Calculated properties

K2BiPaO6 (space group F-43m) by DFT (r2SCAN) => first-step weight loss due to O2 release 2.6 %
MoBe2 (10-12) (space group P6_3/mmc) by DFT (r2SCAN) => surface energy σ 3.35 J/m2
NiAs-type TiAs (space group P6_3/mmc) by r2SCAN+rVV10 => bulk modulus 128 GPa
VO2(B) (space group C2/m) by DFT (r2SCAN) => magnetization 0.34 T, unsigned degree of spin polarisation at EF 100 %, energetic preference for ferromagnetism over the lowest-lying alternative ordering 10 meV per magnetic atom
La3GdNi4 (space group P3m1) by DFT (r2SCAN) => bulk modulus 42 GPa
Cd2Sn2Sb3As (111) (space group C2) by r2SCAN+rVV10 => surface energy σ 0.54 J/m2
Ba4CaYW4N12 (space group Cmmm) by DFT (r2SCAN) => formation energy from the elements -1.09 eV per atom
SrGa12O19 magnetoplumbite by DFT (r2SCAN) => effective mass of electrons 0.29 mₑ
Mg2V2O7 (space group C2/c) by derived from HSE06, and from the study of self-trapping (r2SCAN, with the carrier's self-interaction removed) => theoretical Eg − STH level depth 3.24 eV
ZnAl2P2S (space group Pca2_1), carriers: holes by hybrid DFT (HSE06) => HSE06 hole effective mass along the lightest direction 0.49 mₑ, HSE06 hole effective mass along the heaviest direction 3.90 mₑ, density of states effective mass of holes calculated with the HSE06 hybrid functional 1.06 mₑ, assured HSE06 hole DOS effective mass 1.06 mₑ, valence-band Nv*K* at the HSE06 level 1.3, assured Nv*K* for holes (HSE06) 1.3
Sn4SbTe2 (space group R-3m) by DFT (r2SCAN) => bulk modulus 38 GPa
CsCu2VTe4 (space group Ama2) by DFT (r2SCAN) => magnetic moment 0.00 Bohr magnetons per atom
InGa2Al3As6 (space group C222) by DFT (r2SCAN) => magnetic moment 0.00 Bohr magnetons per atom
Ga2Te2S (space group Cc) by hybrid DFT (HSE06) => theoretical min. direct gap 2.37 eV, bandgap calculated with spin–orbit coupling (SOC) 2.15 eV
PtReN2 (space group P-6m2), face: (0 0 1), rich: N by DFT (r2SCAN) => surface formation energy of the most stable termination of the (001) facet at the upper limit of the nitrogen chemical potential 1.85 J/m2, work function of the most stable (001) termination in the N-rich limit 7.51 eV
Ga3Al5Ge6SiAs9 (space group Cm) by DFT (r2SCAN) => modulus of elasticity in shear 33 GPa, E 85 GPa